First-principles data

Formula  Space group  System  Functional  Result
Ca2AgIn  Pmma  (100) surface, 10.5 Å film  GGA-PBEsol  electron work function 3.1 eV
Ag₂Pd₂CaSr  Imm2  -  WC  volume per atom 20 Å³/atom